Calculated properties

According to r2SCAN meta-GGA, Cl on O's site next to interstitial H in monoclinic ZrO2 in P21/c (charge 0, on the O site with 3 Zr at 2.05 to 2.16 Å, atom: Cl with 5 Zr at 2.44 to 3.19 Å and 9 O at 2.56 to 3.02 Å, part of the defect) has a ground-state Bader charge of Cl of -0.69 e.
At the r2SCAN+rVV10 with PBEsol's Born charges and ε∞ level, Zn-doped rutile TiO₂ with 1 Zn replacing Ti and 2 interstitial H per 8 formula units (T = 0 K, single domain, strain fixed at the zero-stress geometry, most favorable configuration found, SG Cm, ideal rutile cell axes, a ≤ b) (remark: this method missed its lab check; undoped rutile TiO2 comes out much too soft) shows a smallest principal static dielectric constant εs,min of 42.1, an intermediate principal static dielectric constant of 45.5 and a largest principal component of the total (electronic + ionic) static dielectric tensor of 87.9.
At the RPBE//r2SCAN+rVV10 level, the reaction Hf* + F* + Sn(acac)2(g) → Hf(acac)* + SnF(acac)(g) at a top Hf atom (originally bonded to already come out onto the surface, 6.3 Å from its site, and has 6 F) on fluorinated (1̄11)-oriented slab of monoclinic HfO₂ with 18.3 × 10¹⁴ fluorine atoms per cm² (reconstructed surface, 1.31 nm² cell) (remark: not checked against measurements; the surface has many rebuilt forms, and lower ones may exist; the surface is metastable, as it has a lower form) shows a reaction energy for uptake of the ligand of -0.11 eV.
According to optB88-vdW//rev-vdW-DF2, the decomposition of surface-bound CHNH to surface-bound HCN and hydrogen adatom on Ir(111) (remark: the same calculation in rev-vdW-DF2 missed its lab check) has an Ea from the adsorbed reactant of 1.45 eV.